Crystal & Case & Functional & Remark & Result \\
\hline
bare W(110) & reaction W(CO)6 → W(CO)5* + CO* at a full inhibitor layer of butanethiol (bound by BuSH → C4H9S* + ½ H2; 6.1 per nm²), 1.48 nm² cell, gas at 10 Pa & transition-state theory on r²SCAN+rVV10 & not checked against measurements; from a constrained structure, not a true saddle; other bonds change too; the final products' energy is unknown; the inhibitors move aside, over an unknown barrier; the top may be a constrained point on the way into the layer; with estimated vibrations & log10 of the net rate per site in s⁻¹ at 150 °C, ignoring competing reactions -63.0; log10 of the net rate per site in s⁻¹ at 250 °C, ignoring competing reactions -51.6; log10 of the net rate per site in s⁻¹ at 350 °C, ignoring competing reactions -43.9 \\
OH-terminated amorphous HfO$_2$ (6.7 OH nm⁻²) & reaction Hf(NEtMe)4 → HfC12H32N4(H)* (in which the surface's O-H bond parts, with what it took from the surface in brackets; Hf(NEtMe)4 = tetrakis(ethylmethylamido)hafnium) at a full inhibitor layer of ethanol (bound by EtOH + OH* → C2H5O* + H2O; 5.9 per nm²), less one molecule per cell,, 1.19 nm² cell & optB88-vdW//r²SCAN+rVV10 & not checked against measurements; an unconfirmed saddle; one patch of a glass that a learned potential made & energy of the transition state with respect to the separated reactants -0.62 eV; change in transition-state energy due to the inhibitor (inhibited − uninhibited, most favorable site on each) 1.11 eV \\
hydroxylated rutile SnO2(110), with 4.7 terminal OH and 4.7 bridging OH per nm² & reaction O-H* + HfCl4 → O-HfCl3* + HCl, 1.29 nm² cell & r²SCAN+rVV10 & not checked against measurements; sensitive to the slab's thickness & reaction energy from the separated reactants to the adsorbed products -1.18 eV; net reaction energy with reactants and products at infinite separation -0.77 eV; desorption energy E$_{des}$ of the gas-phase product 0.42 eV \\
bare Ru(10$\bar{1}$0) slab & reaction Hf(NMe2)4 → Hf(NMe2)3* + NMe2* (Hf(NMe2)4 = tetrakis(dimethylamido)hafnium), 0.92 nm² cell & rev-vdW-DF2//r²SCAN+rVV10 & r2SCAN+rVV10 missed its lab check on barriers; crowded by its periodic images; its electronic state is in doubt; r2SCAN+rVV10's magnetism here may be an artefact & activation barrier from the adsorbed state 0.62 eV; energy of the transition state with respect to the separated reactants -3.49 eV \\
amorphous Al2O3 with 7.2 OH per nm², carrying the product of O-H* + CoCp2 → O-Co(C5H5)* + CpH & reaction Co(C5H5)* + H2 → CoH* + CpH, 1.11 nm² cell & rev-vdW-DF2//r²SCAN+rVV10 & not checked against measurements; a spin crossing wasn't calculated; its electronic state is in doubt; one patch of a glass that a learned potential made; the precursor's own reaction is doubtful; the reference surface isn't in its lowest form; the reference surface relaxed to a lower form; the slab has a lower form; the surface rearranged as it relaxed & energy of the transition state with respect to the separated reactants 0.09 eV \\
amorphous SiO2 with 4.1 OH per nm² & dicarbonyl(methylcyclopentadienyl)(nitrosyl)molybdenum adsorbed on a full inhibitor layer of acetic acid (bound by AcOH + OH* → C2H3O2* + H2O; 3.4 per nm²), less one molecule per cell,, 1.45 nm² cell, gas at 10 Pa & transition-state theory on HSE06-D3(BJ)//r²SCAN+rVV10 & not checked against measurements; one patch of a glass that a learned potential made; the slab has a lower form; with estimated vibrations & log10 of the fractional coverage of physisorbed or chemisorbed intact molecules in equilibrium with the gas at 250 °C, not counting reactions -7.4 \\
amorphous Si3N4 with 4.3 F and 4.3 NH per nm² & bis(cyclopentadienyl)ruthenium adsorbed, 1.16 nm² cell & r²SCAN+rVV10 & one patch of a glass that a learned potential made; the slab has a lower form & shortest adsorbate–surface Ru–H distance (Ru of the adsorbate, H of the surface) 2.76 angstrom; adsorbate net charge from Bader analysis 0.03 e \\
bare Cu(110) & HfCl4 adsorbed on a full inhibitor layer of butanethiol (bound by BuSH → C4H9S* + ½ H2; 5.6 per nm²), 1.08 nm² cell & r²SCAN+rVV10 & not checked against measurements & energy of molecular adsorption, with negative values meaning bound -0.33 eV \\
pristine TiN(100) & Mo(CO)6 adsorbed on a full inhibitor layer of octylphosphonic acid (bound by OctPO3H2 → PC8H18O3* + ½ H2; 5.0 per nm²), 1.78 nm² cell & transition-state theory on optB88-vdW//r²SCAN+rVV10 & not checked against measurements; with estimated vibrations & Arrhenius E$_a$ for molecular desorption at 250 °C 0.46 eV; log10 of the rate constant for non-dissociative desorption in s⁻¹ at 150 °C 10.9; log10 of the rate constant for non-dissociative desorption in s⁻¹ at 250 °C 12.0; log10 of the rate constant for non-dissociative desorption in s⁻¹ at 350 °C 12.7 \\
amorphous MoO3 with 4.1 OH per nm² (a model of molybdenum's native oxide), carrying the product of MoOCl4 → MoOCl3* + Cl* & H2 adsorbed, 1.46 nm² cell & ωB97M-V//r²SCAN+rVV10 & not checked against measurements; one patch of a glass that a learned potential made; the precursor's own reaction is doubtful & energy of molecular adsorption, with negative values meaning bound -0.03 eV \\
Si(100)-(2×1), with one H on each dimer atom, carrying the product of Mo(MeCp)(CO)2(NO) → Mo(MeCp)(CO)(NO)* + CO & H2 adsorbed, 1.18 nm² cell & transition-state theory on r²SCAN+rVV10 & not checked against measurements & log10 of the attempt frequency for molecular desorption in s⁻¹ at 250 °C 11.9; log10 of the rate constant for non-dissociative desorption in s⁻¹ at 150 °C 12.2; log10 of the rate constant for non-dissociative desorption in s⁻¹ at 250 °C 12.2; log10 of the rate constant for non-dissociative desorption in s⁻¹ at 350 °C 12.1; log10 of the rate constant for non-dissociative desorption in s⁻¹ at 450 °C 12.0 \\
bare NiAl(110) & reaction Ru(EtCp)2 → C14H17Ru* + H* (by C-H scission; Ru(EtCp)2 = bis(ethylcyclopentadienyl)ruthenium) at a full inhibitor layer of butanethiol (bound by BuSH → C4H9S* + ½ H2; 6.5 per nm²), 0.92 nm² cell, gas at 10 Pa & transition-state theory on r²SCAN+rVV10 & not checked against measurements; a surface atom is drawn up, over an unknown barrier; an inhibitor lifts off the surface, over an unknown barrier; crowded by its periodic images; from a constrained structure, not a true saddle; includes a rearrangement of the surface; its electronic state is in doubt; with estimated vibrations & Arrhenius activation energy for reaction from the adsorbed state (250 °C) 3.36 eV; log10 of the pre-exponential factor for the reaction from the adsorbed state in s⁻¹ at 250 °C 14.0; log10 of the first-order rate constant for reaction of the adsorbed species, in s⁻¹, at 250 °C -18.3 \\
θ-TaN(0001), with a full layer of NH in the places of the next N & reaction N-H* + MoO2Cl2 → N-MoOCl2(OH)*, 0.89 nm² cell & r²SCAN+rVV10 & - & Bader partial charge on the reacting H atom in the transition-state structure 0.61 e; Bader partial charge on the reacting Mo atom in the transition-state structure 2.26 e; Bader partial charge on the reacting O atom in the transition-state structure -1.10 e \\
bare Mo(110) slab & reaction [C6H5N]H* + Al(iBu)3 → [C6H5N]Al(iBu)2* + isobutane (Al(iBu)3 = triisobutylaluminium) at a full inhibitor layer of aniline (bound by aniline → C6H6N* + ½ H2; 2.6 per nm²), 1.54 nm² cell, gas at 10 Pa & transition-state theory on optB88-vdW//r²SCAN+rVV10 & not checked against measurements; with estimated vibrations & log10 of the net rate per site in s⁻¹ at 150 °C, ignoring competing reactions -1.3; log10 of the net rate per site in s⁻¹ at 250 °C, ignoring competing reactions -1.7; log10 of the net rate per site in s⁻¹ at 350 °C, ignoring competing reactions -2.0 \\